Calculations on Rh2Pt6Zn in P42/mnm with r²SCAN yield an interband ε2 (3 eV) of 13 and an interband ε2 (5 eV) of 5.2. Calculations on RhPd4Pt15 in P4/mmm with r²SCAN yield a magnetisation of 0.24 T and a spin polarisation at Fermi level of -13 %. With r²SCAN, we obtain for monoclinic LaMg3In2 in C2/m a states at the Fermi level per eV per atom of its element (La 5d) of 0.90, a states at the Fermi level per eV per atom of its element (La 4f) of 0.081, a states at the Fermi level per eV per atom of its element (In 5s) of 0.032 and a states at the Fermi level per eV per atom of its element (In 5p) of 0.31. Calculations on rhombohedral Y2PdZn16 in R3m with r²SCAN yield a plasma frequency of 3.70 eV, a rms Fermi velocity of 4.83 ×10⁵ m/s, a resistivity times mean free path of 19.0 ×10⁻¹⁶ Ω m², a lowest plasma frequency of 3.52 eV, a highest plasma frequency of 4.05 eV and a resistivity times mean free path along best axis of 16.1 ×10⁻¹⁶ Ω m². Calculations on Y2O2Se in P-3m1 with HSE06 yield a calculated least direct gap of 3.40 eV, a calculated band gap with spin-orbit coupling of 3.04 eV and a calculated least direct gap with spin-orbit coupling of 3.26 eV. Calculations on rhombohedral Fe4CoAl2 in R-3m with r²SCAN yield a log moment slope with log volume of 0.81 and a hydrostatic bulk modulus of 157 GPa. With r²SCAN, we obtain for tetragonal Ca2Au3 in P4/mbm an absorption of a small sphere in water (400 to 700 nm) of 26 μm²/μm³ and an absorption of a small sphere in water (700 to 1350 nm) of 7.3 μm²/μm³. With HSE06, we obtain for cubic Li6VO5Cl in F-43m a calculated least direct gap of 5.04 eV and a calculated band gap with spin-orbit coupling of 5.01 eV. Calculations on monoclinic CsTlGeSeS2 in C2/m with r2SCAN+rVV10 yield a field gradient Vzz (Cs) of 4.15 ×10²¹ V/m², a field gradient's asymmetry (Cs) of 0.30, a quadrupole coupling size (Cs) of 0.344 MHz, a highest NQR line (Cs) of 0.073 MHz, a field gradient Vzz (Tl) of -10.9 ×10²¹ V/m² and a field gradient's asymmetry (Tl) of 0.31. With r2SCAN+rVV10 shifted to the HSE06 gap, we obtain for triclinic C10H12CuN8O in P-1 a refractive index at 589 nm (at 5° from a) of 1.66, a refractive index at 589 nm (nearly perpendicular to the ac plane) of 1.70 and a refractive index at 589 nm (at 4° from c) of 2.09. Calculations on Sc2GaGe2 in P4/mbm with r²SCAN yield a reflectance (450 nm) of 56 %, a reflectance (550 nm) of 56 %, a reflectance (633 nm) of 54 % and a reflectance (650 nm) of 54 %. With r²SCAN, we obtain for trigonal YMgNi2Ga2 in P-3m1 an elastic constant (C11) of 196 GPa, an elastic constant (C12) of 79.8 GPa, an elastic constant (C13) of 60.9 GPa, an elastic constant (C33) of 131 GPa, an elastic constant (C44) of 37.2 GPa and an elastic constant (C14) of 20.4 GPa. With r²SCAN, we obtain for tetragonal La5Pd2In19 in P4/mmm a shear modulus of 31.9 GPa, a Young's modulus of 81.3 GPa, a Poisson ratio of 0.28, a density of 7.65 g/cm³, a hydrostatic bulk modulus of 60.3 GPa and a universal anisotropy index of 0.01. With r²SCAN, we obtain for Y4CoPd in C2/c a calculated band gap of 0.00 eV. Calculations on monoclinic FePd8Al2 in C2/m with r²SCAN (remark: metallic, and in good metals electrons carry most of the heat) yield a bulk over shear modulus of 3.50, a longitudinal sound speed of 4.87 km/s, a transverse sound speed of 2.21 km/s, a mean sound speed of 2.50 km/s, a Debye temperature of 305 K and a minimum lattice thermal conductivity of 0.87 W/(m K). With r²SCAN, we obtain for tetragonal ZrTa2Nb3 in P4/mmm a nearest neighbours (Ta–Nb) of 2.82 Å and a nearest neighbours (Zr–Nb) of 3.01 Å.